{"compound": "Sc2PbZrO6", "space_group": "R3", "method": "GW (G₀W₀@r2SCAN)", "calculated minimum vertical band gap [eV]": 4.380, "median photon energy of the optical transitions [eV]": 8.182}
{"compound": "cubic TaCu3", "space_group": "Fm-3m", "method": "r2SCAN+SOC", "electronic DOS in a window of about ±0.2 eV centered on the Fermi energy [states/eV per atom]": 0.363, "Fermi-surface average of v_F [10⁵ m/s]": 4.400}